Calculated properties

Calculations on the crystalline titanium carbide/zirconia interface, interfacial oxygen 7 nm⁻² with r²SCAN (remark: a learned potential made the glass) yield a separated-electrode WF of 5.400 eV.
With r²SCAN, we obtain for the Ga3Co/zirconia interface (remark: a learned potential made the glass) a separated-electrode WF of 4.250 eV and an unrelaxed Wad of 0.833 J m⁻².
Calculations on crystalline MoWN2 on amorphous ZrO2 with 4.5 O/nm² between them with r²SCAN (remark: a learned potential made the glass) yield a separated-electrode WF of 5.848 eV.
Calculations on the crystalline Nb3W/hafnium oxide interface, interfacial oxygen 7 nm⁻² with r²SCAN (remark: a learned potential made the glass) yield a separated-electrode WF of 5.328 eV and an unrelaxed Wad of 3.296 J m⁻².
With r²SCAN, we obtain for crystalline Tc3Ta on amorphous ZrO2 with 7 O/nm² between them (remark: a learned potential made the glass) a separated-electrode WF of 5.370 eV and an unrelaxed Wad of 2.599 J m⁻².
Calculations on crystalline AlTi on amorphous HfO2 with 2 O/nm² between them with r²SCAN (remark: a learned potential made the glass) yield a separated-electrode WF of 4.084 eV and an unrelaxed Wad of 3.624 J m⁻².
With r²SCAN, we obtain for the crystalline RhRu/alumina interface, interfacial oxygen 4.5 nm⁻² (remark: a learned potential made the glass) a separated-electrode WF of 5.878 eV and an unrelaxed Wad of 1.697 J m⁻².
With r²SCAN, we obtain for the crystalline Nb3AlN4/zirconia interface, interfacial oxygen 2 nm⁻² (remark: a learned potential made the glass) a separated-electrode WF of 4.506 eV and an unrelaxed Wad of 3.253 J m⁻².
Calculations on crystalline TaZrC2 on amorphous HfO2 with 4.5 O/nm² between them with r²SCAN (remark: a learned potential made the glass) yield a separated-electrode WF of 4.746 eV.
Calculations on the largely disordered RuY/alumina interface, interfacial oxygen 2 nm⁻² with r²SCAN (remark: a learned potential made the glass) yield a separated-electrode WF of 3.121 eV and an unrelaxed Wad of 3.397 J m⁻².
Calculations on the Cd3Ca/alumina interface with r²SCAN (remark: a learned potential made the glass) yield a separated-electrode WF of 2.766 eV and an unrelaxed Wad of 1.497 J m⁻².
Calculations on the crystalline AlW/alumina interface, interfacial oxygen 2 nm⁻² with r²SCAN (remark: a learned potential made the glass) yield a separated-electrode WF of 4.652 eV and an unrelaxed Wad of 2.124 J m⁻².
With r²SCAN, we obtain for the CoIr/hafnium oxide interface (remark: a learned potential made the glass) a separated-electrode WF of 4.796 eV and an unrelaxed Wad of 2.294 J m⁻².
Calculations on BiSn on amorphous Al2O3 with r²SCAN (remark: a learned potential made the glass) yield a separated-electrode WF of 4.100 eV and an unrelaxed Wad of 0.341 J m⁻².
Calculations on crystalline HfW on amorphous HfO2 with r²SCAN (remark: a learned potential made the glass) yield a separated-electrode WF of 4.208 eV and an unrelaxed Wad of 3.822 J m⁻².
With r²SCAN, we obtain for crystalline NiW on amorphous HfSiO4 with 4.5 O/nm² between them (remark: a learned potential made the glass) a separated-electrode WF of 5.031 eV and an unrelaxed Wad of 1.591 J m⁻².
With r²SCAN, we obtain for the crystalline OsZn/hafnium silicate interface (remark: a learned potential made the glass) a separated-electrode WF of 4.880 eV and an unrelaxed Wad of 0.735 J m⁻².
With r²SCAN, we obtain for the crystalline TaWC2/alumina interface, interfacial oxygen 2 nm⁻² (remark: a learned potential made the glass) a separated-electrode WF of 5.478 eV and an unrelaxed Wad of 2.743 J m⁻².
With r²SCAN, we obtain for crystalline Zr3AlN4 on amorphous Al2O3 (remark: a learned potential made the glass) a separated-electrode WF of 4.645 eV and an unrelaxed Wad of 1.986 J m⁻².
With r²SCAN, we obtain for Bi3Pd on amorphous Al2O3 (remark: a learned potential made the glass) a separated-electrode WF of 4.030 eV and an unrelaxed Wad of 0.163 J m⁻².
Calculations on the crystalline Hf3NbC4/alumina interface, interfacial oxygen 2 nm⁻² with r²SCAN (remark: a learned potential made the glass) yield a separated-electrode WF of 5.381 eV and an unrelaxed Wad of 3.343 J m⁻².
With r²SCAN, we obtain for PtSi3 on amorphous Al2O3 (remark: a learned potential made the glass) a separated-electrode WF of 4.736 eV and an unrelaxed Wad of 1.827 J m⁻².
Calculations on the crystalline NbW/hafnium oxide interface, interfacial oxygen 4.5 nm⁻² with r²SCAN (remark: a learned potential made the glass) yield a separated-electrode WF of 5.056 eV and an unrelaxed Wad of 2.859 J m⁻².
With r²SCAN, we obtain for the Ir3Ru/alumina interface (remark: a learned potential made the glass) a separated-electrode WF of 4.954 eV and an unrelaxed Wad of 1.555 J m⁻².